Computed values

compound, symmetry, theory, remark, highest zone-center phonon [cm-1]
Sn₄AgMg₅, P4/mmm, PET-OMAD-S (machine-learned potential), without LO-TO splitting, 218
Cu₄Co₃, R3m, MEAM (force field), without LO-TO splitting, 257